{"compound": "amorphous Al2O3 layer on beta-Ga2O3(-201)", "system": "O atom (bonded to 3 Ga at 1.88 to 1.97 Å; 4.8 Å from the defect's centre; 1.4 Å into the β-Ga2O3 from the interface) at an O vacancy (charge 0; 6.0 Å into the β-Ga2O3 from the interface) in a stack", "method": "PBEsol ΔSCF on HSE06 geometries", "remark": "atoms' shifts narrowly missed their lab check; one small model of the interface; the glass has partly ordered", "O 1s core-level shift relative to the mean line in defect-free β-Ga2O3 [eV]": -0.43, "initial-state part of the O 1s shift (relative to the mean line inside the β-Ga2O3 without the defect) [eV]": -0.46, "final-state (screening) part of the O 1s shift (relative to the mean line inside the β-Ga2O3 without the defect) [eV]": 0.03}
{"compound": "In-Ga-O in the amorphous phase (In:Ga at. ratio 1:1)", "system": "O atom (neighbours Ga at 1.87 Å (which has 4 O), Ga at 2.00 Å (5 O), In at 2.11 Å (4 O), In at 2.56 Å (5 O)), defect-free, quenched sample 5", "method": "r2SCAN ΔSCF", "remark": "not checked against measurements; a learned potential made the glass", "XPS chemical shift ΔEb of the O 1s level relative to its mean in the defect-free film [eV]": 0.47}